First-principles data

Sc2SnTe5 [Cm] / r2SCAN+rVV10 / total magnetic moment per atom 0.0 μ_B/atom
LaGeO2(PO4) [No. 4] / r2SCAN+rVV10 / total magnetic moment per atom 0.0 μ_B/atom
SrCoO(AsO4) [No. 15] / r2SCAN+U / total magnetic moment per atom 0.0 μ_B/atom
ScRu3Ge [No. 10] / r2SCAN meta-GGA / total magnetic moment per atom 0.0 μ_B/atom
MnCo7Ga3Al3 [R3] / r2SCAN meta-GGA / total magnetic moment per atom 0.0 μ_B/atom
Cu3PSe4 [Pmn21] / r2SCAN meta-GGA / total magnetic moment per atom 0.0 μ_B/atom
YRuBO5 [No. 2] / r2SCAN meta-GGA / total magnetic moment per atom 0.0 μ_B/atom
SrY3HfN5 [No. 15] / r2SCAN meta-GGA / total magnetic moment per atom 0.0 μ_B/atom
Ca2Gd2O5 [No. 55] / r2SCAN meta-GGA / total magnetic moment per atom 0.0 μ_B/atom
PbSi6 [No. 166] / r2SCAN meta-GGA / total magnetic moment per atom 0.0 μ_B/atom
W5Si [No. 129] / r2SCAN meta-GGA / total magnetic moment per atom 0.0 μ_B/atom
VCr2Cu [No. 123] / r2SCAN meta-GGA / total magnetic moment per atom 0.9 μ_B/atom
Mg5CBi2 [No. 62] / r2SCAN+rVV10 / total magnetic moment per atom 0.0 μ_B/atom
Ni2Cr2Se5 [I4/mmm] / r2SCAN+rVV10 / total magnetic moment per atom 0.5 μ_B/atom
AgRuPO5 [No. 139] / r2SCAN+rVV10 / total magnetic moment per atom 0.0 μ_B/atom
Y5B [P21/c] / r2SCAN meta-GGA (remark: the magnetic order is undecided) / total magnetic moment per atom 0.4 μ_B/atom